First-principles data

HSE06 on r²SCAN geometries predicts that an O atom (bonded to 1 In, 1 Ga and 1 Zn; 3.63 Å from the defect) at an O vacancy (charge 0; the missing O was bonded to 2 In and 2 Zn; nearest metals Zn at 1.6 Å, Zn at 1.9 Å, In at 2.1 Å, In at 2.5 Å and Ga at 3.4 Å) in amorphous In-Ga-Zn oxide (In:Ga:Zn = 2:1:1) (remark: such values missed their lab check; a learned potential made the glass) has a C_Q(¹⁷O) of 4.66 MHz.
rev-vdW-DF2//r²SCAN+rVV10 gives a full inhibitor layer of 3-hexyne (bound by hexyne → C6H9* + ½ H2) on clean Co(0001) surface (1.47 nm² cell, 3.4 molecules per nm²) (remark: r2SCAN+rVV10 missed its lab check on layers' densities and losses) a mean per-molecule reaction energy (ΔE) of -1.88 eV and a reaction energy for reinstating the most weakly bound molecule in the layer of -1.12 eV.
HSE06 on r²SCAN geometries gives an O atom (neighbours Zn at 2.03 Å (which has 4 O), Zn at 2.03 Å (4 O), In at 2.15 Å (5 O), In at 2.15 Å (4 O); 3.0 Å from the defect) at an O vacancy (charge +1; the missing O was bonded to 3 In and 1 Zn; nearest metals In at 2.3 Å, Zn at 2.5 Å, In at 2.5 Å, In at 2.6 Å and In at 3.0 Å) in amorphous In-Ga-Zn oxide (In:Ga:Zn = 1:3:6) (remark: a learned potential made the glass; it may ionize in a larger cell; this form is never the stable one in HSE06) a s-channel spin population in the atom's projector augmented-wave sphere of 0.017 electrons and a p-electron spin moment of the atom within its PAW sphere of 0.056 electrons.
r²SCAN predicts that cleavage fracture on a (111) plane decorated with P_Si substitutional defects in silicon (#227) (1.95 P per nm² or 1 per 4 primitive cells of the plane, neutral cell, cut between atomic planes 2.36 Å apart) (remark: not checked against measurements) has a change in rigid work of separation per P atom relative to the pure crystal of -1.55 eV, an ideal cleavage strength (rigid separation) of 19.3 GPa and a change in peak cohesive stress (σ_max − σ_max,pure)/σ_max,pure of -13.0 %.
PBEsol ΔSCF on r²SCAN+rVV10 geometries predicts that a C atom (bonded to 2 H, O and C) of intact adsorbed EtOH on bare, unpassivated (001) surface of the monoclinic polymorph of HfO2 (coverage 0.95 per nm²) (remark: not checked against measurements; the surface is metastable, as it has a lower form; at best metastable, as a reacted form is lower) has a core-level C 1s binding-energy shift (relative to C bonded to 2 H, O and C in gaseous EtOH) of 0.15 eV.
RPBE//rev-vdW-DF2 gives cleavage of iodine from surface-bound AlClI2, with AlClI and I both staying adsorbed, on θ-CuAl2(001) terminated by aluminum (remark: this method puts whole depositions too far uphill) an energy of reaction with all species adsorbed separately of 0.05 eV.
r²SCAN with semicore states gives an O atom (bonded to 2 In and 1 Zn at 1.99 to 2.11 Å) in amorphous InGaZnO4 of low density (5.24 g/cm³) (defect-free, quenched sample 3) (remark: such values missed their lab check; a learned potential made the glass) a C_Q(¹⁷O) of 3.39 MHz.
CCSD(T)//ωB97X-D3(BJ) predicts that the gas-phase dissociative electron attachment e⁻ + Si(O)H(OH) → Si(O)H + OH⁻ (remark: not checked against measurements) has a 0 K thermochemical limit for the reaction of 3.66 eV.
r²SCAN predicts that Pca2₁ HfO2 with 3.12% Ba on cation sites, compensated by vacancies on 1.56% of O sites ((111) film at -3% biaxial strain, one quasi-random Hf31BaO63 cell) (remark: not checked against measurements) has an a-axis lattice constant of 5.199 Å, a unit-cell parameter b of 4.980 Å and a unit-cell edge c of 5.034 Å.
RPBE on r²SCAN+rVV10 geometries predicts that one Li atom on free-standing monolayer h-BN with a 21.8° tilt boundary of pentagons and heptagons, with B-B bonds (remark: not checked against measurements) has an activation energy for passing through the sheet from above, starting from the landing site of 2.64 eV and an activation energy for passing through the sheet from below, starting from the landing site of 2.33 eV.
r²SCAN+rVV10 on rescaled rev-vdW-DF2 geometries predicts that a single aluminum atom substituted into the copper lattice 1.2 Å beneath the (110) face (remark: the same calculation in rev-vdW-DF2 missed its lab check on pure metals) has a substitutional energy of Al at the Cu site (μ_Al and μ_Cu from the pure solids) of -0.79 eV and a solute segregation energy (zero at the corresponding site 3.7 Å deep, negative where this site is more stable) of -0.10 eV.
ωB97M-V/SMD//B3LYP-D4 predicts that the intermediate in the aqueous cleavage of the Si-H bond of SiH3-H by HF (3 further explicit waters, etchant at 1 mol/L, associative path; at this point: adduct) has a Wiberg bond order (WBO) of the silicon–hydrogen bond to the leaving group of 0.78, an IAO partial charge of the central Si of 0.68 e, an IAO partial charge of the leaving hydrogen atom of -0.29 e and a Si–F Wiberg index for the newly created bond of 0.27.
r²SCAN gives an In atom (bonded to 5 O at 2.04 to 2.60 Å) in amorphous In-Zn oxide (In:Zn = 1:5) (defect-free, quenched sample 1) (remark: such values missed their lab check, which had only other elements; a learned potential made the glass) a ¹¹⁵In quadrupole coupling C_Q (eQV_zz/h) of 284 MHz and an asymmetry η_Q of the quadrupole coupling tensor of 0.31.
rev-vdW-DF2 with HSE06 band edges predicts that a Ti-for-Al substitution (Ti_{Al}) in aluminum antimonide (with the pure elements as reservoirs) (remark: not checked against measurements) has a formation energy (E_F = E_g/2) of 1.28 eV and a preferred defect charge q with the electron chemical potential at mid-gap of 0.00 e.
B2GP-PLYP-D3(BJ)//ωB97X-D3(BJ) gives gaseous ZrCp2Cl (name: chlorobis(cyclopentadienyl)zirconium) (remark: not checked against measurements) a vertical ionization energy of 6.04 eV, an adiabatic ionization potential of 6.04 eV and a vertical electron affinity of 0.36 eV.
rev-vdW-DF2 predicts that the Rh(CH3)(CO)2* fragmentation step giving Rh(CO)2* + CH3* on an Rh(211) slab (remark: this method puts whole depositions too far uphill) has an energy of reaction with all species adsorbed separately of -0.29 eV.
r²SCAN+rVV10 gives an As dangling bond (backed by one Al, one Ga and one In) near the interface of Al2O3 on As-terminated In0.5Ga0.5As(001) (1.0 Å into the In0.5Ga0.5As from interface 2, the lower As-terminated (001) face of In0.5Ga0.5As against Al2O3, total charge 0, reaction: As-H + HF → As-F + H2) (remark: one path at one site in one model; an end point may not be fully relaxed; more than one step, with one saddle converged; not checked against measurements) a saddle-point energy measured from the neutral passivated site and a gas-phase HF molecule at infinite separation of 0.69 eV.
RPBE//r²SCAN+rVV10 gives the etch step (*O)3Si(CH3) + HF(g) + HF(g) → (*O)3SiF + CH4(g) + HF(g) (HF replacing CH3, with a second HF as the proton's relay) on amorphous SiO2 functionalized with Si-CH3 at 4.1 groups per nm² (at the Si that starts bonded to O at 1.61, O at 1.64, O at 1.66 and C at 1.84 Å, whose 1.84 Å bond breaks, 1.45 nm² cell) (remark: not checked against measurements; may include the release of crowding strain; one patch of a glass that a learned potential made; one site of one small amorphous model) a relative energy of the separated products (separated reactants = 0) of -1.69 eV, a reaction energy from separated reactants to adsorbed products of -1.65 eV and a combined desorption energy of the two volatile products of -0.03 eV.
r²SCAN+rVV10 predicts that the 180-degree domain wall lying in (010) in ferroelectric Pca21 ZrO2 (with the tetragonal pattern reversed and the polar layers shifted by half a cell, strained across the polar axis by 0% along a and -3% along b) (remark: not checked against measurements) has an E_DW of 189.8 mJ/m², an E_b for whole-wall migration by one step, oxygen staying within its cation tetrahedron of 513.2 mJ/m², a threshold field E_th for barrierless rigid DW displacement at 0 K, O ions remaining in their cation tetrahedra of 25 MV/cm, a polarisation jump ΔP across the wall, oxygen not leaving its cation tetrahedron of 120.8 μC cm⁻² and a normal expansion at the domain wall, δ_⊥ of 7 pm.
RPBE on r²SCAN+rVV10 geometries gives one Ga atom on free-standing monolayer 1H-MoS2 with a vacancy of one Mo and all its six S neighbours (remark: the same calculation in r2SCAN+rVV10 missed its lab check; the empty opening is metastable) an E_b at the lowest-energy site, relative to the free atom (positive = bound) of 5.45 eV and an energy at the most stable site relative to an adatom on the pristine sheet of -4.69 eV.
r²SCAN+rVV10 predicts that TiF4 adsorbed on Ru(0001) precovered with 1 ML H in fcc hollows (coverage 0.99 per nm², intact) has a d_min(Ti_ads···H_surf), nonbonded of 2.98 Å and a largest Ti-F bond length change, adsorbed minus free molecule of 0.004 Å.
transition-state theory on HSE06-D3(BJ)//r²SCAN+rVV10 with a CCSD(T) cluster correction gives the reaction SiH2Cl2(g) → SiH2Cl* + Cl* (dissociative adsorption) at the two atoms of one dimer (bare Si and bare Si) on otherwise H-covered Si(001)-2×1, with one Ge atom in the nearest like top site that isn't bonded to the site (2.36 nm² cell) (remark: r2SCAN+rVV10 missed its lab check on barriers) a decadic logarithm of the rate per available site in 1/s, from the gas phase over the barrier, at 1 Torr and 400 °C of 2.7, a decadic logarithm of the rate per available site in 1/s, from the gas phase over the barrier, at 1 Torr and 600 °C of 2.4, a decadic logarithm of the rate per available site in 1/s, from the gas phase over the barrier, at 1 Torr and 800 °C of 2.3, a decadic logarithm of the rate per available site in 1/s, from the gas phase over the barrier, at 1 Torr and 1000 °C of 2.2, a log10 k_ads→TS (k in s⁻¹) at 400 °C of 11.0 and a log10 k_ads→TS (k in s⁻¹) at 600 °C of 11.2.
HSE predicts that a Ti vacancy in a stack of amorphous HfO2 between Ti3AlC(001) electrodes (in the electrode's outer plane at interface 1, at a site bonded to 4 Al + 1 C + 1 O, 7.2×10¹³ per cm²) (remark: one site in one model; includes a wider rearrangement of the stack; run without spin; only its sign was checked against measurements) has an electron barrier shift (positive for an increase in effective work function) of 0.18 eV.
r²SCAN predicts that a Ga atom (with a share of the trapped electrons; neighbours O at 1.88, 1.90 and 1.94 Å; nearest metal Ga at 2.36 Å; 1.5 Å from the defect) at an O vacancy (charge 0; the missing O was bonded to 3 Ga; nearest metals Ga at 1.5 Å, Ga at 1.7 Å, Ga at 2.7 Å, Zn at 3.1 Å and Zn at 3.2 Å) in amorphous gallium zinc oxide with an atomic Ga:Zn ratio of 1:1 (remark: a learned potential made the glass) has a Δn_s in the atomic sphere relative to the same atom without the defect of 0.11.
rev-vdW-DF2 predicts that Ni(acac)2 adsorbed on Al/Ni-terminated NiAl(110) precovered with 7.3 CH3 per nm² (1.64 nm² cell, acac: acetylacetonate) has a total net Bader charge summed over the adsorbate atoms of -0.02 e, a ΔWF on adsorption of -0.17 eV and a highest harmonic wavenumber of the adsorbate of 3105 1/cm.
r²SCAN+rVV10 predicts that a shorted capacitor of tetragonal (P4mm) BaTiO3 (001) between Ni-ended NiAl(001) electrodes (16 cation planes thick, ending in TiO2 below and BaO above, CsCl-type NiAl strained to fit the film, abrupt single-domain model, polarized toward the top interface) (remark: not checked against measurements) has an ε_zz at the film center (relative to bulk at the same in-plane lattice) of 0.0 % and an avg. out-of-plane polar cation–anion offset (bulk) of 0.14 Å.
LAK gives Hf3P2 (#62) (r2SCAN structure, axes b < c < a) a ballistic conductance per unit area across the (001) plane of 0.268 ×10¹⁵ S/m², a ballistic conductance per unit area across the (100) plane of 0.259 ×10¹⁵ S/m², a ballistic conductance per unit area across the (010) plane of 0.249 ×10¹⁵ S/m², a ballistic conductance per unit area across the (110) plane of 0.251 ×10¹⁵ S/m², a ballistic conductance per unit area across the (101) plane of 0.269 ×10¹⁵ S/m² and a ballistic conductance per unit area across the (011) plane of 0.256 ×10¹⁵ S/m².
r²SCAN+rVV10 gives the reaction MoO2Cl2 → MoOCl2* + O* at a full inhibitor layer of methanesulfonic acid (bound by MeSO3H → CH3SO3* + ½ H2; 5.9 per nm²) on clean Mo(110) surface (1.54 nm² cell) (remark: not checked against measurements; an inhibitor lifts off the surface, over an unknown barrier; includes a rearrangement of the surface; the inhibitors move aside, over an unknown barrier; the top may be a constrained point on the way into the layer) a ΔE_TS (vs. separated reactants) of 0.32 eV and an E_TS(inhibited) − E_TS(uninhibited), each at its best site of 5.48 eV.
dielectric-dependent range-separated hybrid r²SCAN predicts that potassium ad-atom on a single freestanding sheet of 2H-phase WSe2 has a favored charge state with the Fermi energy at the gap centre of 1 e, a most positive stable charge state of 1 e and a stable charge state, min. of 0.00 e.
LAK on r²SCAN geometries gives an O atom (bonded to 2 In and 1 Zn; 3.60 Å from the defect) at interstitial H (charge -1; as H on metal; nearest metals In at 1.9 Å, In at 2.0 Å, In at 2.8 Å, In at 3.1 Å and In at 3.4 Å) in a-InGaZnO (In:Ga:Zn = 2:2:1) (remark: such values missed their lab check; a learned potential made the glass; usually not the lowest form at this charge) a C_Q(¹⁷O) of 6.03 MHz.
RPBE//r²SCAN+rVV10 gives the ligand transfer O* + BBr3 → O-BBr2* + Br*, which hands Br to a top Al atom (originally bonded to 3 O) on α-Al2O3 (0001), clean surface (1.37 nm² cell) (remark: not checked against measurements) an adsorption energy E_ads prior to reaction, with negative values for exothermic adsorption of -1.28 eV and an energy of reaction, separated reactants to product of -2.29 eV.
PBEsol + defect scattering theory predicts that Zr4Al3 (#191) (remark: not checked against measurements) has a ρ_0 per at.% excess Zr (dilute limit, Zr_Al antisites) of 48.7 uOhm cm and a specific residual resistivity of excess Al accommodated as Al_Zr antisites on 2d sites (dilute limit) of 21.3 uOhm cm.